Simulation summary

## stannite CuZn2InS4 (I-42m), under uniaxial strain of +2.4% in the [110] direction, other dimensions fixed
r²SCAN results
remark: without LO-TO splitting
highest Γ-point phonon frequency: 326 1/cm

## SrGa2O4 (P21/m), on the lattice of SrIn2O4
r²SCAN results
remark: without LO-TO splitting
highest Γ-point phonon frequency: 541 1/cm